DFT results

Sr3MgIrO6 (R-3c)
functional: r2SCAN
mean phonon frequency (Sr): 145 cm-1
mean phonon frequency (Mg): 287 cm-1
mean phonon frequency (Ir): 193 cm-1
mean phonon frequency (O): 389 cm-1

Sr$_{3}$Ta$_{4}$O$_{12}$ (Im$\bar{3}$, #204)
functional: PBEsol with spin–orbit coupling
resistivity rise at 300 K: 0.48 % per K
resistivity at 77 K: 1.2 μΩ cm
resistivity of 8nm wire along best of three axes at 300 K: 32 μΩ cm
current weighted mean free path at 300 K: 15 nm
Drude lifetime at 300 K: 23 fs
electronic thermal conductivity by Wiedemann Franz at 300 K: 48 W/(m K)